When the (110) surface of InSb (F-43m) is measured, the electron affinity is 4.59 eV (single crystal, (110) face, photoelectric threshold minus gap).
Task: estimate the LAK result for zinc-blende InSb(110) surface (9.2 Å thin film).
Answer: electron affinity 3.68 eV